Calculated properties

amorphous InGaZnO4 with a surface OH density of 6.9 nm⁻², band of the Ga-O stretch of O bonded to Ga and W (mixed with the W-O stretch of O bonded to Ga and W; one mode per cell) at the reacting site after the step O-WF5* + H2O → O-WF4(OH)* + HF (earlier: WF6 binds at O-H and loses F as HF), 1.2 nm² cell by r2SCAN+rVV10 (remark: one small patch, and a learned potential made the glass; the product may have lower forms; less sure, as it couples to atoms that were held) => participation of the named motion in the band 72 %
amorphous InGaZnO_x (In/Ga/Zn molar ratio 2/1/3), O atom (bonded to 1 In, 1 Ga and 1 Zn; 3.61 Å from the defect) at interstitial H (charge +1; as a hydroxyl; nearest metals Ga at 2.4 Å, In at 2.5 Å, Zn at 2.6 Å, Zn at 2.7 Å and In at 3.2 Å) by LAK on r2SCAN geometries (remark: such values missed their lab check; a learned potential made the glass; includes a lasting rearrangement of the glass) => ¹⁷O QCC (C_Q) 4.53 MHz
excess Mg atom in non-crystalline TaC, relaxed from the largest voids, mean over sites by RPBE on r2SCAN geometries (remark: the same calculation in r2SCAN missed its lab check; a learned potential made the glass; an estimate, as the glass settled further at some sites; the glass settled further at some sites; other atoms move most in some hops; single hops understate the barrier to diffusion) => insertion energy at the transition state of the easiest hop, with respect to bulk Mg 1.46 eV
hydroxylated HfO2(-111) of the monoclinic phase, with 2.3 terminal and 2.3 bridging OH groups per nm², reaction OH* + NH3 → NH2* + H2O (surface group's replacement), 1.31 nm² cell by rev-vdW-DF2//r2SCAN+rVV10 (remark: not checked against measurements; no saddle was found; the barrier may be largely the molecule's release from another site) => activation energy from the adsorbed state 2.10 eV
bare Si0.5Ge0.5(100) in the p(2×2) buckled-dimer reconstruction, F atom (in F3S; bonded to S; F-S 1.75 Å; one of 2 alike) of reacted SF6 (split into F3S (on Ge), F (on Ge) and 2 × F (on Si)), coverage 0.82 per nm² by r2SCAN ΔSCF on r2SCAN+rVV10 geometries (remark: not checked against measurements; one random arrangement of the alloy; other products may be lower) => F 1s core-electron binding energy shift (ΔCEBE) relative to F bound to S in an isolated SF6 molecule -5.83 eV, F 1s CLS in the initial-state approximation, relative to F bonded to S in isolated SF6 molecules -2.66 eV, final-state component ΔE_final of the F 1s shift from F bonded to S in SF6 gas -3.17 eV
zinc-blende gallium phosphide, Hg-for-Ga substitution, in its lowest form at each charge by DFT-HSE06 (remark: not checked against measurements) => Ω_rel for q = -1 with EF at the valence-band maximum 8.2 Å^3, relaxation volume in charge state -1 with the Fermi level at the conduction band minimum 11.4 Å^3, biaxial strain coefficient of the formation energy ((001) plane, tensile strain positive) in charge state -1, Fermi energy at the valence-band maximum -51 meV/%, ∂E_form/∂ε for [110] uniaxial loading with free lateral relaxation, tensile strain positive, charge -1, Fermi energy at the VBM -25 meV/%
alpha-alumina in R-3c, Cl-for-O substitution neighboring a Zn-for-Al substitution, charge +1, spin 1/2, about C1 symmetry, nucleus: Al with 6 O at 1.82 to 2.01 Å, 1.87 Å from the atom with the most spin by r2SCAN on HSE06 geometries => ²⁷Al quadrupolar coupling constant -2.88 MHz, Voronoi spin population of the atom -0.008 electrons
Pd(111) (clean surface), ordered monolayer of the thiol C10H5F17S (R-SH → RS* + ½ H2, R = 1H,1H,2H,2H-perfluorodecyl), 3.81 molecules per nm², 1 per cell by BEEF-vdW on rev-vdW-DF2 geometries (remark: not checked against measurements; r2SCAN+rVV10's magnetism here may be an artefact) => average reaction energy per adsorbate (uncoated surface and gas as reference, negative = favourable) -1.90 eV, bare-substrate work function 5.48 eV
(101) surface of α-cristobalite SiO2 with 4.9 Q³ silanols/nm², band of the O-H stretch of hydrogen-bonded OH bonded to Si (2 modes per cell) at the reacting site after the step Hf-O-H* + SiH(NMe2)3 → Hf-O-SiH(NMe2)2* + HNMe2 (earlier: HfCl4 binds at O-H and loses Cl as HCl, then H2O replaces the grafted group's Cl with OH, releasing HCl (three times)), 1.6 nm² cell by r2SCAN+rVV10 (remark: such values missed their lab check in r2SCAN+rVV10; the product may have lower forms; rough for a hydrogen-bonded group) => anharmonic wavenumber ν̃_anh (Morse approximation) 2898 1/cm
interstitial sodium near the interface between Si4O5N2 and Si(001), 1.4 Å into the amorphous Si4O5N2 from interface 2, bonded to 6 O at charge +1, Fermi level at the VBM of Si, against bcc Na by DFT-r2SCAN (remark: one site in one model; not checked against measurements) => E_f (q = +1) -0.81 eV
SiMe3(NMe2) adsorbed on GaN(10-10), with one F on each top Ga and one H on each top N, coverage 1.01 per nm², intact by r2SCAN+rVV10 => net Bader charge of the adsorbate 0.05 e, vacuum level shift ΔE_vac due to adsorption -0.35 eV
W/TiC(100) (single adatom, bare surface) by r2SCAN+rVV10 => dTS(ad–C), shortest, lowest-barrier hop 1.79 angstrom, adatom height at the transition state of the easiest hop, relative to the clean surface's outermost atom 1.70 angstrom, Bader charge at the transition state of the lowest-barrier hop 0.22 e, abs(ms) of the adatom from Hirshfeld partitioning, saddle point of the lowest-barrier hop 0.00 μ_B
ordered AlSb0.125As0.875 in F-43m, Mo interstitial defect, an ordered alloy, with the pure elements as reservoirs by DFT-HSE06 (remark: a lower state may be missing; a hybrid suits this metal reservoir poorly; not checked against measurements) => defect formation enthalpy with the Fermi energy at midgap 2.56 eV, thermodynamically stable charge state at EF = E_VBM + Eg/2 1 e, defect formation energy of the +2 charge state for EF at the valence band edge 1.48 eV, defect formation energy of the +1 charge state for EF at the valence band edge 1.73 eV, defect formation energy of the 0 charge state for EF at the valence band edge 2.66 eV
Si dangling bond with one O and two C back-bonds close to the interface between a SiO2 overlayer and 3C-SiC(001), 0.8 Å into the 3C-SiC from interface 2, Fermi level at the VBM of 3C-SiC, against H2 molecules by HISS (remark: one site in one model; not checked against measurements) => defect formation energy with the hydrogen-passivated site as the starting structure, charge +1 -0.87 eV, defect formation energy with the hydrogen-passivated site as the starting structure, charge 0 1.23 eV, defect formation energy with the hydrogen-passivated site as the starting structure, charge -1 4.66 eV
Zr (zirconium) in P6_3/mmc, In diffusion by exchange with a vacancy, on Zr's site, paired with a vacancy of Zr by PBEsol on r2SCAN geometries (remark: the same calculation in r2SCAN missed its lab check on differences between solutes) => intrinsic diffusion activation energy (equilibrium vacancies) 2.94 eV, Ea for diffusion at constant cv 0.76 eV
individual silver atom adsorbed on the (110) surface of molybdenum under an equibiaxial compressive strain of 3% by r2SCAN+rVV10 => closest Mo separation at the energetically most favourable adsorption site 2.74 angstrom, height h at the preferred adsorption site, above the top atom of the clean surface 2.23 angstrom, net Bader charge at the lowest-energy adsorption site -0.21 e, abs(ms) of the adatom from Hirshfeld partitioning, lowest-energy adsorption site 0.00 μ_B
HfSi-on-HfSi(210) thermal ALD (Si-terminated surface, b < c < a) with HfBr4 in the first half-cycle and SiH2Cl2 in the second, doses: 10 Pa for 2 s then 100 Pa for 10 s, with 5 s purges by a mean-field microkinetic model on optB88-vdW//rev-vdW-DF2 (worse than guessing on published processes) (remark: this model missed its lab check; some by-products' volatility is assumed; no growth of HfSi; that may be false, as this functional puts deposition too far uphill) => net per-cycle Hf growth at 400 °C 0.00 atoms/nm², net per-cycle Si growth at 400 °C 0.00 atoms/nm²
Ti in P63/mmc, Rh migration by the interstitial mechanism by DFT-r2SCAN => magnetic moment of the rhodium atom in the minimum-energy configuration 0 μ_B, ground-state relaxation volume 15.4 Å^3, nearest rhodium-titanium separation in the lowest-energy state 2.31 angstrom
gas-phase ligand-exchange reaction InF3 + SiH(CH3)3 → InHF2 + SiF(CH3)3 by transition-state theory with Eckart tunneling on ωB97M-V//ωB97X-D3(BJ) (remark: not checked against measurements; overstated, as the saddle lies below the reactants) => log10 k_HPL at 100 °C (k in cm³/molecule/s) -10.7, log10 k_HPL at 200 °C (k in cm³/molecule/s) -11.5, log10 k_HPL at 300 °C (k in cm³/molecule/s) -12.0, log10 k_HPL at 400 °C (k in cm³/molecule/s) -12.3
one argon atom introduced into the amorphous WSi2 structure, in one cell, at the highest saddle of the easiest endless path, with nearby atoms W 2.53, Si 2.72, Si 2.76, W 2.78 Å away, without zero-point energy by DFT-r2SCAN (remark: not checked against measurements; a site's energy may be too low, if the glass itself settled; a most stable site has a host atom moved to another place, and a lower one may have been missed; for H in metallic glasses such barriers are mostly above the measured ones; a learned potential made the glass) => Ea for diffusion 4.23 eV
silicon-I, substitutional Au impurity neighboring a Li interstitial defect, charge +1, spin 3/2, about C3v symmetry, nucleus: Si with 4 Si at 2.35 to 2.36 Å, 5.86 Å from the atom with the most spin, mean of 3 alike by PBEsol on HSE06 geometries (remark: the ground state is unsure) => Voronoi spin population of the atom 0.035 electrons
atomic I adsorbed on Si-terminated NbSi2(10-12) precovered with 13.7 Si per nm², 1.53 nm² cell by optB88-vdW//rev-vdW-DF2 (remark: the same calculation in rev-vdW-DF2 missed its lab check on clean surfaces; the surface itself rearranges; the layer has a lower arrangement that the search missed) => adsorption energy (negative values indicate binding) -2.74 eV, shift in adsorption energy vs. the clean surface (positive if weaker) 0.03 eV
WHCl5 + H2 → WH2Cl4 + HCl (gas-phase protonolysis) by ωB97X-D3(BJ) => entropy change from separated reactants to the transition state on the singlet potential energy surface at 298 K and 1 bar -120.6 J/(mol K), ZPE(TS) − ΣZPE(isolated reactants) for the singlet path 9.5 kJ/mol
sinoite (disilicon dinitride oxide), Ni-for-Si substitution, charge -2, spin 1, about C1 symmetry, nucleus: Si with 1 O at 1.57 Å and 3 N at 1.74 to 1.75 Å, 3.06 Å from the atom with the most spin by DFT-HSE06 => Voronoi spin population of the atom 0.005 electrons, l = 0 projected spin population in the atom's PAW sphere 0.002 electrons, p-orbital spin population in the atom's PAW sphere 0.003 electrons, d contribution to the site's PAW-sphere spin magnetisation 0.002 electrons
rock-salt magnesium oxide, Hg-for-Mg substitution, charge +2, spin 1, about Oh symmetry, nucleus: Mg with 6 O at 2.05 to 2.16 Å, 3.05 Å from the atom with the most spin, mean of 12 alike by DFT-HSE06 (remark: the isotropic part lacks core polarization) => ²⁵Mg isotropic hyperfine coupling constant 0.55 MHz, b(²⁵Mg) = (A∥ − a)/2 -0.06 MHz
O interstitial near the interface between Al2O3 and As-terminated In0.5Ga0.5As(001), 3.1 Å into the In0.5Ga0.5As from interface 1, the upper As-terminated (001) face of In0.5Ga0.5As against Al2O3, bonded to 1 As + 1 Ga at charge 0, bonded to 1 Al + 1 Ga at charge -2 by DFT-r2SCAN (remark: one site in one model; one charge is only metastable; its depth differs with its charge; the same calculation in HSE06 missed its lab check) => Et − Ev (0/-2), In0.5Ga0.5As 0.36 eV
a-SiOCN containing 11 at.% H (Si40O40N18C10H14 cell), reaction Si-N + CH3OH → Si-OCH3 + H-N of one molecule with one Si-N bond, mean over 3 typical bonds by r2SCAN+rVV10 (remark: barely checked against measurements; the glass is a bond-switching model; probably about 0.2 eV too low, to judge by coupled cluster on molecules; at some sites the attacked bond doesn't fully break; at some sites a higher saddle may lie on the way) => TS energy (relative to the isolated molecule and bare glass) 2.07 eV, activation energy relative to the molecule's lowest-energy state next to the bond 2.49 eV
a single In adatom at a B step (with a triangular microfacet) of Rh(111) by DFT-PBEsol => distance to the nearest Rh atom at the step's foot 2.73 angstrom, Bader charge at the step's foot 0.49 e, absolute Hirshfeld spin moment at the foot of the step 0.00 μ_B
wurtzite-phase AlN (0001) layer between two grounded Ru (0001) contacts, 16 cation planes thick, hcp Ru strained to fit the film, abrupt single-domain model by PBEsol on r2SCAN+rVV10 geometries (remark: the same calculation in HSE06 missed its lab check; sensitive to the k-mesh) => electron barrier Φe at the interface with negative bound polarization charge 2.54 eV, electron SBH at the interface on the head side of the polarization vector 2.70 eV, p-type SBH (polarization away from the interface) 1.68 eV, p-type Schottky barrier with polarisation pointing towards the interface 1.53 eV
the aqueous cleavage of the Si-O bond of Si(OSiH3)(OH)2-OH (a cluster model of SiO2) by HF with HCl, 3 further explicit waters, etchant at 1 mol/L, its parts already together, associative path by ωB97M-V/C-PCM//B3LYP-D4 (remark: this method missed its lab check; the change with temperature is unreliable) => log10 k (Eyring, per bond, k in s⁻¹, 80 °C, 1 M preassociated etchant) 1.9
HfO2 on InGa3Zn2O8 (both amorphous), added N atom (bonded to 2 Ga at 1.90 to 1.99 Å, 1 Zn at 1.95 Å and 1 Hf at 2.39 Å; 0.7 Å into the amorphous InGa3Zn2O8 from the interface) at an O vacancy with 2 N in place of 2 O beside it (charge 0; 0.2 Å into the amorphous InGa3Zn2O8 from the interface) in a stack by DFT-HSE06 (remark: one small model of the interface; includes a wider rearrangement of the stack; atoms move off their sites) => nitrogen partial atomic charge (IAO scheme, ground state) -1.12 e
Si3N4 (amorphous, surface NH2: 4.3 nm⁻², surface NH: 4.3 nm⁻²), band of the symmetric N-H stretch of weakly hydrogen-bonded NH2 bonded to Hf and Si (mixed with the symmetric N-H stretch of weakly hydrogen-bonded NH2 bonded to Si; one mode per cell) at the reacting site after the step N-H* + HfCl4 → N-HfCl3* + HCl, 1.2 nm² cell by rev-vdW-DF2 (remark: one small patch, and a learned potential made the glass; the product may have lower forms) => bond length averaged over the stretching bonds 1.026 angstrom